With RPBE on rescaled r²SCAN geometries, we obtain for an unsupported Ø 0.47 nm nanowire with [111] axial orientation, made of Au (Fm-3m, cubic) (7 atoms per repeat) (remark: this method missed its lab check on elements' work functions) a work function of 5.22 eV.
Calculations on an adlayer of CHC on Ru/Si-terminated CsCl-type RuSi(110) (0.97 nm² cell) with rev-vdW-DF2 (remark: lies above a mixture of thinner and denser layers in rev-vdW-DF2) yield a work function (8.2 per nm²) of 4.01 eV and a mean Bader charge per adsorbate (8.2 per nm²) of -0.94 e.